crystal & space group & case & functional & remark & result \\
\hline
NaAlS$_{2}$ & #164 & - & TASK & - & electron band mass 0.46 m_e \\
BClBrI & #11 & - & rVV10 & without LO-TO splitting & highest phonon wavenumber at q = 0 (without LO–TO splitting) 836 cm^-1 \\
SrPdZn & P-6m2 & - & HSEsol & - & minimum optical phonon frequency ω$_{min}$ at the Γ point (imaginary modes negative) 91.41 cm^-1 \\
Ba2SrCaTe4 & Cmmm & - & PBEsol+D3(BJ) & - & formation energy -1.80 eV per atom \\
BaCdMgTe$_{3}$ & #63 & - & r²SCAN & - & formation energy -1.15 eV per atom \\
Ru$_{3}$CN$_{2}$ & #38 & lattice parameters set to Ta$_{3}$CN$_{2}$ values & vdW-DF2 & - & mean density of states in a window of roughly ±0.2 eV centred on E$_{F}$ 0.825 states/eV per atom \\
InB3P3As & P3m1 & - & GGA-PBEsol & without LO-TO splitting & highest phonon wavenumber at q = 0 (without LO–TO splitting) 767 cm^-1 \\
Zr2Co2Ni & Immm & - & vdW-DF3-opt2 & - & mean density of states in a window of roughly ±0.2 eV centred on E$_{F}$ 1.150 states/eV per atom \\